First-principles data

| Formula | System | Method | Remark | Contact hyperfine parameter for O-17 [MHz] | ¹⁷O hyperfine tensor eigenvalue closest to zero [MHz] | Principal ¹⁷O hyperfine coupling constant of intermediate magnitude [MHz] | Largest-magnitude principal value of the ¹⁷O hyperfine tensor [MHz] |
|---|---|---|---|---|---|---|---|
| a-InZnO (In:Zn = 1:5) | O atom (neighbours Zn at 1.98 Å (which has 4 O), Zn at 2.03 Å (4 O), In at 2.11 Å (3 O), In at 2.34 Å (5 O); 3.35 Å from the defect) at an O vacancy with one H 2.7 Å away (charge 0; as H on metal; the missing O was bonded to 1 In and 2 Zn; the metals nearest to the vacant site are In at 1.7 Å, Zn at 2.2 Å, Zn at 2.5 Å, Zn at 2.6 Å and Zn at 3.1 Å) | HSE06 on r2SCAN geometries | not checked against measurements; a learned potential made the glass; this form is never the stable one in HSE06 | -22.7 | -11.9 | -12.3 | -43.9 |